DFT results

At the one-shot HSE06 on r2SCAN+rVV10 orbitals and geometries level, a T-phase (P42/nmc) ZrO$_{2}$ (101) film with 2 layers of metal ions and vacuum on both sides (indexed in a 3.6 × 3.6 × 5.2 Å basis, double-sided H$_{2}$O adsorption, 4 per side per 45 Å² cell) (remark: the same calculation in r2SCAN+rVV10 missed its lab check) shows a surface energy per unit area (mean of both faces, relative to the crystal and free H2O at 0 K) of -0.2 J/m2 and an integral adsorption energy per H$_{2}$O, starting from the uncovered film (negative for exothermic uptake) of -0.934 eV.
At the r2SCAN on r2SCAN+rVV10 geometries level, a free-standing (100) slab of monoclinic (P21/c) HfO$_{2}$ with 6 cation layers (unpassivated) (remark: not checked against measurements) shows a surface energy per unit area (mean of both faces) of 2.0 J/m2, an energy measured from that of the bulk P21/c monoclinic structure of 556.0 meV per cation and a magnitude of the vacuum-level offset between the two faces of 0.00 eV.
According to one-shot HSE06 on r2SCAN+rVV10 orbitals and geometries, a freestanding Hf$_{0.5}$Zr$_{0.5}$O$_{2}$ membrane with (100) faces and 6 cation layers, derived from the antipolar orthorhombic Pbca polymorph (indexed on a 10.0 × 5.2 × 5.1 Å cell, Hf and Zr in alternate planes, in-plane lattice relaxed, with areas as cut, bare) (remark: not checked against measurements) has a surface energy per unit area (mean of both faces) of 1.8 J/m2, an energy measured from that of the bulk P21/c monoclinic structure of 559.1 meV per cation and an energy of the parent bulk crystal relative to the bulk monoclinic (P21/c) phase of 54.8 meV per cation.
At the r2SCAN+rVV10//rev-vdW-DF2 level, the (112) surface of niobium trialuminide (I4/mmm, No. 139) (axes: 3.8 × 3.8 × 8.6 Å) (remark: not checked against measurements) shows a surface energy per unit area of 2.0 J/m2.
At the HSE06 on r2SCAN+rVV10 geometries level, a substrate-free film of 4 cation layers cut parallel to (001) from crystalline TiO$_{2}$ of the α-PbO$_{2}$ structure type (Pbcn) (bare slab, Miller indices for a 4.5 × 5.5 × 4.9 Å cell) (remark: not checked against measurements) shows a surface energy per unit area (mean of both faces) of 1.1 J/m2 and a magnitude of the vacuum-level offset between the two faces of 0.00 eV.
According to one-shot HSE06 on r2SCAN+rVV10 orbitals and geometries, free-standing Al$_{2}$O$_{3}$(001) (θ parent phase, C2/m, thickness of 6 cation layers) (indexed using lattice parameters 11.8, 2.9 and 5.6 Å, 2×1 simulation cell, 3 H$_{2}$O per 34 Å² added to each of the two surfaces) (remark: the same calculation in r2SCAN+rVV10 missed its lab check) has a surface energy per unit area (mean of both faces, relative to the crystal and free H2O at 0 K) of -0.4 J/m2 and an integral adsorption energy per H$_{2}$O, starting from the uncovered film (negative for exothermic uptake) of -1.950 eV.
At the LDA on r2SCAN+rVV10 geometries level, a free-standing (110) film of 10 cation layers cut from rock salt (Fm-3m) MgO (at -2% biaxial strain, bare) (remark: not checked against measurements) shows a surface energy per unit area (mean of both faces, relative to the equally strained crystal) of 2.6 J/m2, an energy relative to the bulk rock salt (Fm-3m) phase without strain of 394.3 meV per cation, an energy of the equally strained crystal that it was cut from relative to the bulk rock salt (Fm-3m) phase without strain of 7.7 meV per cation and a magnitude of the vacuum-level offset between the two faces of 0.00 eV.
According to r2SCAN+rVV10//rev-vdW-DF2, the (101) surface of CuAl2 (I4/mcm) (outer planes as cut: Al/Al/Cu/Al at depths of 0.0/1.2/1.5/1.9 Å, axes: 6.0 × 6.0 × 4.9 Å) (remark: not checked against measurements; in this method the crystal is unstable against its neighbouring phases) has a surface energy per unit area (at mid-range chemical potentials) of 1.3 J/m2.
According to r2SCAN+rVV10 on rescaled PBEsol geometries, the (100) surface of Al (Fm-3m) (unreconstructed) (remark: not checked against measurements) has a surface energy per unit area of 1.2 J/m2. In experiments on Al (fcc, Fm-3m), the mean surface energy is 1.14 J/m².
At the r2SCAN+rVV10 on rescaled PBEsol geometries level, the (401) surface of copper (Fm-3m, No. 225) (stepped surface with (100) terraces, unreconstructed) (remark: not checked against measurements) shows a surface energy per unit area of 2.1 J/m2. As measured, Cu (Fm-3m) has a mean surface energy of 1.6 J/m² (solid just below melting point, approximate).